{"compound": "a-SiO2 (4.1 OH/nm²)", "system": "band of the symmetric C-H stretch of CH3 bonded to Si (2 modes per cell) at the reacting site after the step O-H* + SiMe3(NC4H8) → O-SiMe2(NC4H8)* + CH4, 1.5 nm² cell", "method": "rev-vdW-DF2", "remark": "not checked against measurements; one small patch, and a learned potential made the glass; the product may have lower forms", "infrared band strength per cell for out-of-plane polarisation [km/mol]": 1.1}